{"compound": "Sn₂Pb₂SeTe₃", "space_group": "R3m, no. 160", "system": "biaxially strained by +0.5% in the (0001) plane", "method": "HSE06", "remark": "doubtful: the cells may differ in a second way, such as a distortion that only some of them made, so their differences needn't come from the stated change", "shortest Se nearest-neighbour distance [Å]": 3.033, "maximum first-shell Se–neighbour separation r_max [Å]": 3.138}
{"compound": "Mo₂SeTe₃", "space_group": "Pm, no. 6", "method": "r²SCAN+D3(BJ)", "shortest Se nearest-neighbour distance [Å]": 2.500, "maximum first-shell Se–neighbour separation r_max [Å]": 2.525}
{"compound": "NiPSe₃ (nickel phosphorus triselenide)", "space_group": "C2/m, no. 12", "method": "r²SCAN+rVV10", "remark": "not the ground state", "shortest Se nearest-neighbour distance [Å]": 2.207, "maximum first-shell Se–neighbour separation r_max [Å]": 2.209}
{"compound": "Ti₂SSe₃", "space_group": "Pm, no. 6", "method": "rVV10", "shortest Se nearest-neighbour distance [Å]": 2.572, "maximum first-shell Se–neighbour separation r_max [Å]": 2.605}
{"compound": "PdSe2", "space_group": "P21/c", "method": "PBEsol", "remark": "doubtful: the cell's symmetry or starting geometry may have kept it from a lower structure", "shortest Se nearest-neighbour distance [Å]": 2.430, "maximum first-shell Se–neighbour separation r_max [Å]": 2.465}
{"compound": "SnGeSe4", "space_group": "C2/m", "method": "r²SCAN+D3(BJ)", "shortest Se nearest-neighbour distance [Å]": 2.564, "maximum first-shell Se–neighbour separation r_max [Å]": 2.694}